O8 Sc1 Ta2 Y1 in C2, No. 5, strained +6.75% in shear between [100] and [010] / LDA (remark: doubtful) / average electron effective mass 1.54 m_e
Pb1 S4 Zn3 in R3m, No. 160 / r²SCAN / average electron effective mass 0.72 m_e
In1 O3 Sc1 in C2/m, No. 12 / LDA / average electron effective mass 0.42 m_e
sodium tellurate (Na2TeO4) in Fddd, No. 70 / GGA-PBE / average electron effective mass 0.52 m_e
Al1 B1 N2 in P3m1, No. 156, biaxial ε∥ = +1%, (0001) plane / LDA / average electron effective mass 0.50 m_e
Ga1 In4 N8 Sc3 in P3m1, No. 156 / r²SCAN / average electron effective mass 0.20 m_e
ScYAl2N4 in P2/m / mBJ / average electron effective mass 0.44 m_e
Hf1 O8 Si2 Ti1 in Pmmm, No. 47, biaxial ε∥ = -4.5%, (010) plane / r²SCAN / average electron effective mass 0.73 m_e
lead iodide (PbI2), two-dimensional crystal / GGA-PBE / average electron effective mass 0.26 m_e
Al1 Cl8 Mg2 Tl1 in Cmmm, No. 65, pressurized to 0.5 GPa / PBE+D3 / average electron effective mass 0.57 m_e
Mo2SeTe3 in P3m1, +1.5% biaxial strain in the (0001) plane / GGA-PBE (remark: doubtful) / average electron effective mass 0.54 m_e
In2BN3 in Cmc21 / GGA-PBEsol / average electron effective mass 0.17 m_e